Calculated properties

Formula & System & Theory & Remark & Result \\
\hline
the aqueous cleavage of the Si-O bond of Si(OSiH3)(OH)F-OSiH3 (a cluster model of SiO2) by H3PO4 with H3O⁺ & 3 further explicit waters, etchant at 1 mol/L, its parts already together, associative path & ωB97M-V/C-PCM//B3LYP-D4 & this method missed its lab check; the change with temperature is unreliable & log10 of the Eyring rate per bond in s⁻¹ (80 °C, 1 mol/L of preassociated etchant) -1.9; log10 of the Eyring rate per bond in s⁻¹ (160 °C, 1 mol/L of preassociated etchant) -1.4 \\
the aqueous oxidation of the Ge-Ge bond of Ge(GeH3)3-GeH3 (a cluster model of germanium) by H2O2 with HCl & 3 further explicit waters, etchant at 1 mol/L, its parts already together, one-step oxidation & LC-ωPBE-D3(BJ)/SMD//B3LYP-D4 & this method missed its lab check; the change with temperature is unreliable; ωB97M-V's barriers for Ge and SiGe are far above those from measured etch rates & log10 of the Eyring rate per bond in s⁻¹ (80 °C, 1 mol/L of preassociated etchant) -14.1 \\
aqueous acid (H$_3$O⁺) hydrolysis of the Ge-H bond in GeH$_2$(SiH$_3$)-H as a cluster model of SiGe & 3 further explicit waters, etchant at 1 mol/L, direct path with no adduct & DLPNO-CCSD(T)/CBS//B3LYP-D4 plus ωB97M-V/SMD solvation & this method missed its lab check; the change with temperature is unreliable; ωB97M-V's barriers for Ge and SiGe are far above those from measured etch rates & log10 of the Eyring rate per bond in s⁻¹ (80 °C, 1 mol/L of etchant) -11.8; log10 of the Eyring rate per bond in s⁻¹ (160 °C, 1 mol/L of etchant) -8.8 \\
acid-mediated (H$_3$O⁺) hydrolytic scission of the Si–O bond in aqueous Si(OH)$_3$-OAl(OH)$_2$(H$_2$O) (a molecular model of aluminum silicate) & 3 further explicit waters, etchant at 1 mol/L, associative path & PBE0-D3(BJ)/SMD//B3LYP-D4 & this method missed its lab check; the change with temperature is unreliable; the metal has fewer neighbors than in many solids, so may react far more easily than its film; the metal may hold too few waters; forms with a further bridge, which can be much lower, were left out & log10 of the Eyring rate per bond in s⁻¹ (80 °C, 1 mol/L of etchant) 2.0; log10 of the Eyring rate per bond in s⁻¹ (160 °C, 1 mol/L of etchant) 2.6 \\